{"compound": "protonolysis reaction SiBr4(g) + CH3OH(g) → SiBr3OCH3(g) + HBr(g)", "method": "ωB97X-D3(BJ)", "molar activation entropy from infinitely separated reactants along the singlet reaction path at 1 bar and 298 K [J/(mol K)]": -155.9, "zero-point energy correction to the activation enthalpy from separated reactants (singlet pathway) [kJ/mol]": 0.1}
{"compound": "non-crystalline In–Ga–Zn oxide with [In]:[Ga]:[Zn] = 1:1:2", "system": "O atom (bonded to 1 In, 1 Ga and 1 Zn; 2.76 Å from the defect) at interstitial H (charge +1; as a hydroxyl; nearest metals Zn at 2.5 Å, Zn at 2.6 Å, In at 2.7 Å, In at 2.8 Å and Ga at 2.9 Å)", "method": "r²SCAN", "remark": "such values missed their lab check; a learned potential made the glass; includes a lasting rearrangement of the glass", "oxygen-17 quadrupolar coupling C_Q [MHz]": 4.06, "electric-field-gradient (EFG) asymmetry η": 0.24}
{"compound": "low-density amorphous structure of InGaZnO4 at 5.24 grams per cubic centimetre", "system": "O atom (bonded to 1 In, 2 Ga and 1 Zn; 3.46 Å from the defect) at interstitial H (charge -1; as H on metal; nearest metals Ga at 1.6 Å, Zn at 1.7 Å, In at 3.3 Å, Ga at 3.4 Å and In at 3.4 Å)", "method": "r²SCAN", "remark": "such values missed their lab check; a learned potential made the glass; usually not the lowest form at this charge", "oxygen-17 quadrupolar coupling C_Q [MHz]": -2.79, "electric-field-gradient (EFG) asymmetry η": 0.52}
{"compound": "W_5 cluster adsorbed on Ru(0001)", "system": "most favorable stacked or standing-up configuration", "method": "r2SCAN+rVV10", "shortest intracluster W–W distance [Å]": 2.48, "shortest adsorbate–Ru(surface) distance [Å]": 2.43, "Σq_Bader over the cluster atoms [e]": 1.61, "net spin magnetization of the cluster by Hirshfeld partitioning [Bohr magnetons]": 0.0, "E_adh (vs. isolated cluster at its as-adsorbed geometry, positive if bound) [eV]": 18.23}
{"compound": "P(CH3)3 adsorbed on Al-terminated θ-CuAl2(001) precovered with 10.9 Al per nm²", "system": "1.46 nm² cell", "method": "rev-vdW-DF2", "Bader net charge Q_ads [e]": -0.06, "adsorption-induced work function change [eV]": -1.02, "highest harmonic vibrational frequency of the adsorbate [cm⁻¹]": 3033}
{"compound": "ZnO(0001) (wurtzite, hydroxylated, 5.6 bridging OH/nm²)", "system": "C atom (in C2F3O2; bonded to 2 O and C) of the adsorbed product of the step OH* + CF3COOH → O2CCF3* + H2O, adsorption density 0.92 nm⁻²", "method": "r2SCAN ΔSCF on r2SCAN+rVV10 geometries", "remark": "not checked against measurements; the slab has an unscreened polarization field; the product may have lower forms", "C 1s chemical shift in the initial-state approximation, referenced to carbon bonded to 2 O and one C in the free CF3COOH molecule [eV]": -1.95}
{"compound": "Al0.75Sc0.25N:Zn (layered hexagonal, planarity enforced, Zn = 18.8% of cations, compensating V_N = 6.25% of N sites)", "system": "fully relaxed, single Al27Sc12Zn9N45 SQS", "method": "r2SCAN+rVV10", "remark": "not checked against measurements", "unit-cell dimension a [Å]": 3.438, "c-axis lattice parameter [Å]": 4.281}
{"compound": "4H-SiC (P63mc) with Sn on 0.781% of the Si sites (3.8×10²⁰ cm⁻³)", "system": "periodic array of neutral dopants, site beside 4 C (hexagonal), at the undoped r2SCAN lattice, site symmetry 3m, no spin-orbit coupling", "method": "TASK on r2SCAN geometries", "remark": "not checked against measurements; another form is close in energy, and other methods may prefer it", "number of free charge carriers in the host bands per impurity atom": 0.00}